{"compound": "a bilayer of α-In2Se3 (fourfold side down) on α-In2Se3 (fourfold side up) midway between AcBbA BcCaB and AcBbA CaAbC stacking", "system": "at +2% biaxial strain, sites lettered from the bottom, anions in capitals", "method": "DFT (LDA)", "remark": "not checked against measurements; a layer's own planes slip at some shifts, so it may keep its form only by symmetry", "ΔE_stack vs. AcBbA BcCaB [meV per unit cell]": 25.73, "interlayer distance between facing atomic planes [angstrom]": 3.009}